C18H17IO3 in P2_1, #4 by r2SCAN+rVV10 -> computed minimum vertical band gap in the presence of SOC 1.93 eV
BaSn3S6 in P21/m by r2SCAN+rVV10 -> computed minimum vertical band gap in the presence of SOC 1.04 eV
Br6SrTe in C2/m, #12 by r2SCAN+rVV10 -> computed minimum vertical band gap in the presence of SOC 2.28 eV
Na2S4SbSc in Imma, #74 by DFT (r2SCAN) -> computed minimum vertical band gap in the presence of SOC 1.68 eV